Computed values

Crystal	Space group	Method	Electronic permittivity	Ionic permittivity	Refractive index	Birefringence	Reflectance below the gap	Electronic polarisability [Å³ per formula unit]
GaYSr₂S₅	No. 36	r2SCAN	5.12	7.41	2.26	0.089	0.150	29.9
americium oxychloride	No. 129	PBEsol+U	5.00	11.9	2.24	0.094	0.146	7.28